An O atom (bonded to 1 In and 3 Zn at 1.98 to 2.14 Å) in melt-quenched amorphous InGaZnO4 (quench rate 3 K/ps) (sample 1, generated by quenching, no defect introduced) was studied in r2SCAN (remark: such values missed their lab check; a learned potential made the glass), where its C_Q(¹⁷O) equals -1.55 MHz and its EFG asymmetry parameter η equals 0.39.